{"compound": "monoclinic HfO2", "space_group": "No. 14", "system": "nearest-neighbor Lu_Hf–Ta_Hf pair, net charge 0 e", "method": "r2SCAN", "remark": "such values missed their lab check", "initial-state O 1s core-level binding energy shift relative to the pristine crystal for an atom 0.6 Å from the defect center [eV]": 0.26, "initial-state O 1s ΔBE referenced to the defect-free host (1 atom, distance to defect center 2.4 Å, algebraic minimum over 2 nonequivalent sites at that distance) [eV]": -0.29, "O 1s BE(defective) − BE(pristine), initial state only, single atom, higher-valued of 2 kinds of site at 2.4 Å from the defect centre [eV]": 0.32, "initial-state O 1s core-level binding energy shift relative to the pristine crystal for an atom 2.5 Å from the defect center [eV]": -0.30, "initial-state O 1s core-level binding energy shift relative to the pristine crystal for an atom 2.8 Å from the defect center [eV]": 0.58, "initial-state O 1s ΔBE referenced to the defect-free host (1 atom, distance to defect center 2.9 Å, algebraic minimum over 2 nonequivalent sites at that distance) [eV]": 0.15}